We ran DFT-r2SCAN on a sheet of Hf4S4TeSe3 and found that its mixing enthalpy ΔH_mix with respect to HfSSe and HfSTe in the same 2D structure is -0.036 meV/atom.